{"compound": "triclinic TaScO4", "space_group": "P-1, triclinic", "system": "under uniaxial strain of +1.5% in the [100] direction, other dimensions fixed", "method": "PBEsol", "energy difference ΔE with respect to the unstrained lattice [meV/atom]": 2.119, "uniaxial tensile stress (negative in compression) [GPa]": 4.691}
{"compound": "delta-WN", "system": "under uniaxial strain of +1.6% in the [1-100] direction, other dimensions fixed", "method": "SevenNet-0 (machine-learned potential)", "energy difference ΔE with respect to the unstrained lattice [meV/atom]": 4.272, "uniaxial tensile stress (negative in compression) [GPa]": 8.106}